1. Ag2InGaTe4 in No. 82: LDA energy of mixing from AgInTe2 and AgGaTe2 in the I-42d structure 1.674 meV/atom